Calculated properties

formula, case, functional, remark, stable charge with the Fermi level at the VBM of amorphous Al2O3 [e], stable charge with the Fermi level at the CBM of amorphous Al2O3 [e]
hydrogen interstitial close to the amorphous Al2O3/amorphous SiO2 interface, "4.7 Å inside a-SiO2 from interface 1, coordinated by 1 O (q = +1) or 1 Si (q = -1)", DFT-r2SCAN, one site in one model; shallow levels aren't counted; includes a wider rearrangement of the stack, 1, -1